Calculated properties

Within Stillinger-Weber (force field), CdHg3ZnTe5 in Imm2 (remark: without LO-TO splitting) is found to have a highest Γ-point phonon frequency of 257 cm^-1.
Within GW (G0W0 from r²SCAN), La2TaNbO8 in C2 is found to have a computed widest gap in the density of states around EF of 5.421 eV and a computed electronic gap between occupied and empty levels of 5.421 eV.
Pb substituting for As in Cu3AsS4 in I-42m (1 in 4) was studied in DFT (r2SCAN), where its mean density of states in a window of roughly ±0.4 eV centred on EF equals 0.320 states/eV per atom.
Sn5CdTe6 in C2/m was studied in DFT (PBEsol), where its volume per atom equals 30.2 Å^3/atom.
A Sn_P center in Na3InP2O8 in C2/m (site fraction 1/8) was studied in DFT (PBEsol), where its computed widest gap in the density of states around EF equals 2.672 eV and its computed electronic gap between occupied and empty levels equals 0.340 eV.
Within WC, ordered Ge0.4Si0.6 (001) in C2/c (H-capped slab of thickness 9.3 Å) is found to have a conduction band minimum below the vacuum level of 3.44 eV.
Within hybrid DFT (HSE06), Ti2NiAl3 (10-10) in P63/mmc (4.4-Å-thick slab) is found to have a computed band gap of 0.00 eV.
V7Mo2 (001) in C2/m (8.5-Å-thick slab) was studied in r²SCAN+rVV10, where its mean density of states in a window of roughly ±0.2 eV centred on EF equals 1.358 states/eV per atom.
A Si_Ge center in Mn2Ge in P63/mmc (site fraction 1/12) was studied in DFT (PBEsol), where its lattice parameter a equals 4.100 Å, its lattice parameter c equals 4.970 Å, its average distance from the impurity site to the 11 nearest atoms equals 2.516 Å and its relative change in volume per atom equals -0.613 %.
Within DFT (PBEsol), a Hf_Ti center in TiNi7 in Fm-3m (site fraction 1/4) is found to have a mean density of states in a window of roughly ±0.4 eV centred on EF of 1.339 states/eV per atom, a spin polarization P close to the Fermi level of -22.84 %, a net μ_spin per cell of 6.491 μB and a largest atomic spin magnetic moment of 0.416 μB.
Within DFT (r2SCAN), Y6RuSb2 (10-10) in P-62m (21.1-Å-thick slab) is found to have an average nearest-neighbor distance ⟨dNN⟩ of 3.035 Å, a geometric slab thickness excluding atomic radii of 19.52 Å and a minimum interatomic distance of 2.791 Å.
Within hybrid DFT (HSE06), YAgAl (11-20) in P-6m2 (4.6-Å-thick slab) (remark: doubtful: the cells may differ in a second way, such as a distortion that only some of them made, so their differences needn't come from the stated change) is found to have a mean density of states in a window of roughly ±0.2 eV centred on EF of 0.673 states/eV per atom.
Within MGGAC, PdTl2Cl6 (110) in Fm-3m (13.7-Å-thick slab) is found to have an ionisation energy of 7.68 eV.
GaAl2PAs2 (001) in Immm (22.7-Å-thick slab) was studied in r²SCAN+D3(BJ), where its work function Φ equals 4.75 eV.
HfAuIn in P-6m2 was studied in BEEF-vdW (remark: doubtful: it includes the strain energy of another functional's geometry), where its E_f equals -0.19 eV atom⁻¹.
A neutral Va_Te center in a sheet of Ti2SiAsTe2 (relative to the pure elements, supercell of 24 atoms) was studied in PET-OMAD-S (machine-learned potential), where its formation enthalpy equals 2.49 eV.